Computed values

formula  method  remark  thermochemical threshold Eth(0 K) [eV]
gas-phase dissociative ionization e⁻ + Zn(NEtMe) → Zn⁺ + NEtMe + 2 e⁻  ωB97M-V//ωB97X-D3(BJ)  not checked against measurements  9.77
gas-phase Fe(CO)⁺ production via e⁻ + Fe(CO)₂ → Fe(CO)⁺ + CO + 2e⁻  PBE0-D3(BJ)//ωB97X-D3(BJ)  not checked against measurements  8.15